Calculated properties

tetragonal ordered BeZnS0.5Te1.5 [P-4m2]; MACE-MPA-0 (machine-learned potential); volume 23.7 Å³ per atom
AlGa3TiO8 [Cm], at 15 GPa; r2SCAN; volume 9.9 Å³ per atom
tetragonal Mg2ZnO3 [I4/mmm], -1.6% uniaxial strain along [001]; r2SCAN; volume 9.4 Å³ per atom
triclinic ordered Cs0.5K0.5HO [P1]; HSE06; computed band gap 5.08 eV
orthorhombic Ca3SnF2 [Cmcm], -0.8% biaxial strain in the (001) plane; PBEsol; lowest optical phonon at the zone centre (negative if imaginary) 44.52 cm⁻¹
rhombohedral ScGeSbTe4 [R3m], +3% biaxial strain in the (0001) plane, other dimensions held; r²SCAN+rVV10; energy relative to the unstrained cell 15.30 meV/atom; mean in-plane stress, positive in tension 2.591 GPa
tetragonal Hf3AgCu2 [P4/mmm]; PBEsol; resistivity times mean free path, ρλ (in the basal plane) 7.951 10⁻¹⁶ Ω m²; resistivity times mean free path, ρλ (along c) 21.93 10⁻¹⁶ Ω m²; Poisson's ratio (Hill average) 0.424
tetragonal BaRu2GeP [I4mm]; HISS+SOC; volume 20.1 Å³ per atom
Cu (copper), +2% uniaxial strain along [110], other dimensions held; PBEsol; resistivity at 300 K 1.8 μΩ cm [expt.: unstrained Cu (fcc, Fm-3m): resistivity 1.7 μΩ cm (293 K)]
cubic TiMnRhGe [F-43m], on the lattice of TiMnRhSn; PET-OMat-S (machine-learned potential) (remark: without LO-TO splitting); highest zone-center phonon frequency 199 cm⁻¹
orthorhombic ordered In0.8Al0.2Sb [Imm2]; r2SCAN; formation energy -0.24 eV per atom
trigonal Al2NP [P3m1]; vdW-DF3-opt1 (remark: without LO-TO splitting); highest zone-center phonon frequency 639 cm⁻¹
trigonal ordered In0.5Ga0.5MoO4 [P-3m1]; PBEsol; elastic constant C33 38.18 GPa; elastic constant C44 16.42 GPa; Poisson's ratio (Hill average) 0.283; longitudinal speed of sound in a polycrystal 4.151 km/s; transverse speed of sound in a polycrystal 2.282 km/s; elastic Debye temperature 297.2 K
CsAlTe2 [C2/c]; LDA; mean electron effective mass 0.69 electron masses
LuCuSi [P63/mmc]; PBEsol+D3(BJ) (remark: doubtful: it includes the strain energy of another functional's geometry); formation energy -0.68 eV per atom
Li2O [Pnma], -1% uniaxial strain along [010]; PBEsol; static dielectric constant 13.7 [expt.: unstrained Li2O (Fm-3m): static permittivity 6 (at 7-15 GHz, before irradiation, microwave cavity perturbation)]